DFT results

r²SCAN+U predicts that Sm2MnTiO6 (P21/c) has a phonon cutoff frequency of 675 1/cm, a phonon band centre of 320 1/cm, a Debye temperature from the first moment of the phonon density of states of 614 K, a largest phonon band gap of 17 1/cm, a zero-point energy correction of 59.5 meV/atom and a c_V(298 K) of 0.400 J g⁻¹ K⁻¹.